Calculated properties

Calculations on an O atom (bonded to 2 In and 2 Zn; 3.05 Å from the defect) at interstitial H (charge -1; as a hydroxyl; nearest metals In at 2.5 Å, Zn at 2.6 Å, In at 2.6 Å, Ga at 2.8 Å and Zn at 2.8 Å) in amorphous InGaZnO4 (cooled at 3 K/ps) with LAK on r2SCAN geometries (remark: such values missed their lab check; a learned potential made the glass; it may ionize in a larger cell; metals trap two of the electrons, and in HSE06 such forms are almost never as stable as charge +1) yield a quadrupole coupling C_Q of ¹⁷O of -1.53 MHz.